{"compound": "orthorhombic titanium tantalum carbide TiTa2C2", "space_group": "Immm", "system": "on the lattice of HfTa2C2", "method": "HSEsol", "remark": "without LO-TO splitting", "highest phonon wavenumber at q = 0 (without LO–TO splitting) [cm-1]": 655}